hybrid DFT (HSE06) run on near-interfacial H_i defect in an a-Al2O3/a-SiO2 stack, site in a-Al2O3 at 2.1 Å from interface no. 1, bound to 1 O in the +1 state and to 2 Al in the -1 state (remark: one site in one model; a metastable level; its depth differs with its charge; this method missed its lab check) finished: trap energy ET − EV for the +1/0 transition, with respect to the a-Al2O3 valence band = 4.94 eV, EC − Et (+1/0, a-Al2O3) = 0.50 eV, trap energy ET − EV for the +1/0 transition, with respect to the a-SiO2 valence band = 5.46 eV, EC − Et (+1/0, a-SiO2) = 2.01 eV, trap energy ET − EV for the 0/-1 transition, with respect to the a-Al2O3 valence band = 1.91 eV, EC − Et (0/-1, a-Al2O3) = 3.52 eV